DFT results

Calculations on trigonal Au3 In1 (space group No. 164) with DFT (PBEsol) yield an E_form of 0.00 eV atom⁻¹.
As measured, MgAg (Pm-3m) has a formation enthalpy of -37 kJ/mol. Calculations on B2 MgAg (space group Pm-3m) with PET-MAD-S 1.6 (machine-learned potential) yield an E_form of -0.22 eV atom⁻¹.
Calculations on orthorhombic Nb3 Se8 Ta1 (space group No. 65) with DFT (PBEsol) yield an E_form of -0.65 eV atom⁻¹.
With PBE+U, we obtain for monoclinic Ag1 O8 S2 V1 (space group No. 12) an E_form of -1.85 eV atom⁻¹.
Calculations on orthorhombic Al6 Cu5 Rh1 (space group No. 47) with DFT (r2SCAN) yield an E_form of -0.38 eV atom⁻¹.
With DFT (r2SCAN), we obtain for trigonal C1 Mo1 N1 Nb1 (space group No. 156) an E_form of -0.64 eV atom⁻¹.
Calculations on trigonal Pb1 Se2 Zn1 (space group No. 156) with rVV10 yield an E_form of -0.46 eV atom⁻¹.
With DFT (PBE), we obtain for triclinic Bi1 F12 Li2 Sb1 (space group No. 2) an E_form of -2.36 eV atom⁻¹.